titanium sulfide TiS2, Ti-site Bi in a sheet, site fraction 1/12 / rev-vdW-DF2 / work function Φ 6.3 eV